{"compound": "tetragonal Ag2 Si1 Te4 Zn1", "space_group": "I-42m", "method": "r2SCAN+rVV10", "remark": "with most of the surface rearranged", "mean surface energy of the equilibrium shape [J/m²]": 0.41, "share of the equilibrium shape on its main form of face [%]": 38, "flatness of the equilibrium shape": 1.039, "elongation of the equilibrium shape": 1, "sphericity of the equilibrium shape": 0.95, "formation energy of a 5 nm particle [eV per atom]": -0.067}
{"compound": "monoclinic N1 O1 Zr3", "space_group": "C2/m", "method": "r2SCAN", "mean surface energy of the equilibrium shape [J/m²]": 1.57, "share of the equilibrium shape on its main form of face [%]": 47, "flatness of the equilibrium shape": 1.11, "elongation of the equilibrium shape": 1.03, "sphericity of the equilibrium shape": 0.89, "formation energy of a 5 nm particle [eV per atom]": -1.709}
{"compound": "monoclinic S10 Ta4 Ti1", "space_group": "C2/m", "method": "r2SCAN+rVV10", "mean surface energy of the equilibrium shape [J/m²]": 0.37, "share of the equilibrium shape on its main form of face [%]": 56, "flatness of the equilibrium shape": 2.85, "elongation of the equilibrium shape": 1.01, "sphericity of the equilibrium shape": 0.76, "formation energy of a 5 nm particle [eV per atom]": -1.189}
{"compound": "orthorhombic Al3 Ca2 Pd4", "space_group": "Cmce", "method": "r2SCAN+rVV10", "mean surface energy of the equilibrium shape [J/m²]": 1.372, "share of the equilibrium shape on its main form of face [%]": 29, "flatness of the equilibrium shape": 1.08, "elongation of the equilibrium shape": 1.05, "sphericity of the equilibrium shape": 0.96, "formation energy of a 5 nm particle [eV per atom]": -0.632}
{"compound": "hexagonal Al1 Hf4 N3", "space_group": "P6_3/mmc", "method": "PBEsol", "mean surface energy of the equilibrium shape [J/m²]": 2.13, "share of the equilibrium shape on its main form of face [%]": 35, "flatness of the equilibrium shape": 1, "elongation of the equilibrium shape": 1.18, "sphericity of the equilibrium shape": 0.94, "formation energy of a 5 nm particle [eV per atom]": -1.305}
{"compound": "cubic Gd3 O6 Y1", "space_group": "Ia-3", "method": "r2SCAN", "mean surface energy of the equilibrium shape [J/m²]": 1.00, "flatness of the equilibrium shape": 1, "elongation of the equilibrium shape": 1, "formation energy of a 5 nm particle [eV per atom]": -3.621}
{"compound": "CaBi2Te4", "space_group": "R-3m", "method": "r2SCAN+rVV10", "mean surface energy of the equilibrium shape [J/m²]": 0.28, "share of the equilibrium shape on its main form of face [%]": 58, "flatness of the equilibrium shape": 3.1, "elongation of the equilibrium shape": 1, "sphericity of the equilibrium shape": 0.72, "formation energy of a 5 nm particle [eV per atom]": -0.620}
{"compound": "rhombohedral Hf7 O16 Sr2", "space_group": "R-3", "system": "face: (1 1 12)", "method": "r2SCAN+rVV10", "mean surface energy of the equilibrium shape [J/m²]": 1.26, "share of the equilibrium shape on its main form of face [%]": 85, "flatness of the equilibrium shape": 1, "elongation of the equilibrium shape": 1.3, "sphericity of the equilibrium shape": 0.84, "formation energy of a 5 nm particle [eV per atom]": -3.658}
{"compound": "hexagonal In1 Ru1 Sc1", "space_group": "P-62m", "method": "r2SCAN", "remark": "with most of the surface rearranged", "mean surface energy of the equilibrium shape [J/m²]": 1.23, "flatness of the equilibrium shape": 1.255, "elongation of the equilibrium shape": 1, "sphericity of the equilibrium shape": 0.93, "formation energy of a 5 nm particle [eV per atom]": -0.214}
{"compound": "Sr3ScCrO6", "space_group": "R-3c", "system": "face: (0 1 2)", "method": "r2SCAN", "mean surface energy of the equilibrium shape [J/m²]": 1.247, "share of the equilibrium shape on its main form of face [%]": 47, "flatness of the equilibrium shape": 1, "elongation of the equilibrium shape": 1.36, "sphericity of the equilibrium shape": 0.93, "formation energy of a 5 nm particle [eV per atom]": -3.014}
{"compound": "hexagonal Nb3 Se4", "space_group": "P6_3/m", "system": "face: (0 0 1)", "method": "PBEsol", "mean surface energy of the equilibrium shape [J/m²]": 0.78, "share of the equilibrium shape on its main form of face [%]": 52, "flatness of the equilibrium shape": 1, "elongation of the equilibrium shape": 1.3, "sphericity of the equilibrium shape": 0.93, "formation energy of a 5 nm particle [eV per atom]": -0.807}
{"compound": "orthorhombic C1 Fe1 La2", "space_group": "Immm", "method": "r2SCAN", "mean surface energy of the equilibrium shape [J/m²]": 0.75, "share of the equilibrium shape on its main form of face [%]": 48, "flatness of the equilibrium shape": 2.45, "elongation of the equilibrium shape": 1.2, "sphericity of the equilibrium shape": 0.80, "formation energy of a 5 nm particle [eV per atom]": 0.025}
{"compound": "tetragonal As1 La5 S4", "space_group": "I4/mmm", "method": "PBEsol", "mean surface energy of the equilibrium shape [J/m²]": 0.655, "flatness of the equilibrium shape": 1.01, "elongation of the equilibrium shape": 1, "sphericity of the equilibrium shape": 0.81, "formation energy of a 5 nm particle [eV per atom]": -1.947}
{"compound": "Ca2HfO4", "space_group": "Pbca", "method": "r2SCAN+rVV10", "mean surface energy of the equilibrium shape [J/m²]": 1.342, "share of the equilibrium shape on its main form of face [%]": 28, "flatness of the equilibrium shape": 1.04, "elongation of the equilibrium shape": 1.08, "sphericity of the equilibrium shape": 0.91, "formation energy of a 5 nm particle [eV per atom]": -3.393}
{"compound": "orthorhombic B1 N2 Ti4", "space_group": "Cmcm", "method": "r2SCAN", "mean surface energy of the equilibrium shape [J/m²]": 1.941, "flatness of the equilibrium shape": 1.02, "elongation of the equilibrium shape": 1.01, "formation energy of a 5 nm particle [eV per atom]": -1.217}
{"compound": "Cu", "method": "PBEsol", "mean surface energy of the equilibrium shape [J/m²]": 1.76, "share of the equilibrium shape on its main form of face [%]": 55, "flatness of the equilibrium shape": 1, "elongation of the equilibrium shape": 1, "sphericity of the equilibrium shape": 0.95, "formation energy of a 5 nm particle [eV per atom]": 0.158, "experimental value": "mean surface energy = 1.72 J/m² (polycrystal)"}
{"compound": "orthorhombic Ga3 N3 O1 Zn1", "space_group": "Pmn2_1", "method": "r2SCAN", "mean surface energy of the equilibrium shape [J/m²]": 1.90, "flatness of the equilibrium shape": 1, "formation energy of a 5 nm particle [eV per atom]": -0.719}
{"compound": "Ta", "space_group": "Im-3m", "method": "r2SCAN", "mean surface energy of the equilibrium shape [J/m²]": 2.66, "share of the equilibrium shape on its main form of face [%]": 55.4, "flatness of the equilibrium shape": 1, "elongation of the equilibrium shape": 1, "sphericity of the equilibrium shape": 0.97, "formation energy of a 5 nm particle [eV per atom]": 0.372, "experimental value": "mean surface energy = 2.5 J/m² (at the melting point)"}
{"compound": "rhombohedral C3 Hg2 Ti5", "space_group": "R-3m", "method": "r2SCAN", "mean surface energy of the equilibrium shape [J/m²]": 1.88, "share of the equilibrium shape on its main form of face [%]": 34, "flatness of the equilibrium shape": 1.03, "elongation of the equilibrium shape": 1, "sphericity of the equilibrium shape": 0.91, "formation energy of a 5 nm particle [eV per atom]": -0.546}
{"compound": "rhombohedral Bi3 Cd5 O12", "space_group": "R-3", "method": "r2SCAN", "mean surface energy of the equilibrium shape [J/m²]": 0.666, "share of the equilibrium shape on its main form of face [%]": 31, "flatness of the equilibrium shape": 1.27, "elongation of the equilibrium shape": 1, "sphericity of the equilibrium shape": 0.89, "formation energy of a 5 nm particle [eV per atom]": -0.989}
{"compound": "tetragonal Co4 Fe1 Ni4", "space_group": "I4/mmm", "method": "r2SCAN", "mean surface energy of the equilibrium shape [J/m²]": 2.34, "share of the equilibrium shape on its main form of face [%]": 57, "flatness of the equilibrium shape": 1, "elongation of the equilibrium shape": 1.019, "sphericity of the equilibrium shape": 0.94, "formation energy of a 5 nm particle [eV per atom]": 0.184}
{"compound": "CsAsBr4", "space_group": "P-1", "method": "r2SCAN+rVV10", "mean surface energy of the equilibrium shape [J/m²]": 0.17, "share of the equilibrium shape on its main form of face [%]": 20, "flatness of the equilibrium shape": 1.23, "elongation of the equilibrium shape": 1.1, "sphericity of the equilibrium shape": 0.91, "formation energy of a 5 nm particle [eV per atom]": -0.997}
{"compound": "orthorhombic As2 Ba2 Zn1", "space_group": "Ibam", "method": "PBEsol", "mean surface energy of the equilibrium shape [J/m²]": 0.47, "share of the equilibrium shape on its main form of face [%]": 33, "flatness of the equilibrium shape": 1.32, "elongation of the equilibrium shape": 1.187, "sphericity of the equilibrium shape": 0.89, "formation energy of a 5 nm particle [eV per atom]": -0.856}
{"compound": "tetragonal Ca1 Cu6 Ge2", "space_group": "I4/mmm", "method": "r2SCAN+rVV10", "mean surface energy of the equilibrium shape [J/m²]": 1.45, "share of the equilibrium shape on its main form of face [%]": 23, "flatness of the equilibrium shape": 1.177, "elongation of the equilibrium shape": 1, "sphericity of the equilibrium shape": 0.97, "formation energy of a 5 nm particle [eV per atom]": -0.020}
{"compound": "monoclinic Fe1 Ga2 Mn3", "space_group": "Cm", "method": "r2SCAN", "mean surface energy of the equilibrium shape [J/m²]": 1.415, "flatness of the equilibrium shape": 1.01, "elongation of the equilibrium shape": 1.05, "sphericity of the equilibrium shape": 0.91, "formation energy of a 5 nm particle [eV per atom]": 0.027}
{"compound": "trigonal Fe3 Hf1", "space_group": "P3m1", "method": "r2SCAN", "mean surface energy of the equilibrium shape [J/m²]": 2.52, "share of the equilibrium shape on its main form of face [%]": 27, "flatness of the equilibrium shape": 1.02, "elongation of the equilibrium shape": 1, "sphericity of the equilibrium shape": 0.98, "formation energy of a 5 nm particle [eV per atom]": 0.096}
{"compound": "tetragonal Al6 Mo1 Ti1", "space_group": "P4/mmm", "method": "PBEsol", "mean surface energy of the equilibrium shape [J/m²]": 1.721, "flatness of the equilibrium shape": 1, "elongation of the equilibrium shape": 1.09, "sphericity of the equilibrium shape": 0.93, "formation energy of a 5 nm particle [eV per atom]": -0.144}
{"compound": "monoclinic K2 Sc3 Te6", "space_group": "C2/m", "method": "r2SCAN", "mean surface energy of the equilibrium shape [J/m²]": 0.32, "share of the equilibrium shape on its main form of face [%]": 25, "flatness of the equilibrium shape": 1.15, "elongation of the equilibrium shape": 1.08, "sphericity of the equilibrium shape": 0.92, "formation energy of a 5 nm particle [eV per atom]": -1.297}
{"compound": "orthorhombic Hf1 N1 Ti2", "space_group": "C222_1", "method": "r2SCAN", "mean surface energy of the equilibrium shape [J/m²]": 2.365, "share of the equilibrium shape on its main form of face [%]": 40, "flatness of the equilibrium shape": 1.03, "elongation of the equilibrium shape": 1.09, "sphericity of the equilibrium shape": 0.96, "formation energy of a 5 nm particle [eV per atom]": -0.796}
{"compound": "orthorhombic Cu1 Ge4 Zr2", "space_group": "Amm2", "method": "r2SCAN+rVV10", "mean surface energy of the equilibrium shape [J/m²]": 0.807, "flatness of the equilibrium shape": 1.29, "elongation of the equilibrium shape": 1, "formation energy of a 5 nm particle [eV per atom]": -0.249}
{"compound": "tetragonal Ni1 P1 Zr4", "space_group": "P4/nbm", "method": "r2SCAN", "mean surface energy of the equilibrium shape [J/m²]": 1.79, "flatness of the equilibrium shape": 1.043, "elongation of the equilibrium shape": 1, "sphericity of the equilibrium shape": 0.97, "formation energy of a 5 nm particle [eV per atom]": -0.467}
{"compound": "orthorhombic Se4 V1 W1", "space_group": "Pmmn", "method": "r2SCAN+rVV10", "mean surface energy of the equilibrium shape [J/m²]": 0.43, "share of the equilibrium shape on its main form of face [%]": 67, "flatness of the equilibrium shape": 4.34, "elongation of the equilibrium shape": 1.03, "sphericity of the equilibrium shape": 0.66, "formation energy of a 5 nm particle [eV per atom]": -0.600}